Compound, Space group, Case, Theory, Remark, Specific surface energy [J/m²]
AlMn3Sc2(20-1) surface, No. 5, -, r2SCAN, -, 1.62
CdGeLi2S4(112) surface, No. 82, -, r2SCAN, -, 0.58
AgHgSbSe2(111) surface, No. 11, -, r2SCAN+rVV10, perhaps lowered by a distortion, 0.20
elpasolite F6InK2Li(111) surface, -, -, r2SCAN, -, 0.44
O4RuTa(112) surface, No. 109, -, r2SCAN, -, 1.60
Ti4Ni4Si7, I4/mmm, "(100) surface, no spin", r2SCAN, -, 1.98
B6Co21In2(111) surface, No. 225, -, r2SCAN, -, 2.07
Sr2Ca2P2O, I4/mmm, (110) surface, r2SCAN+rVV10, -, 0.91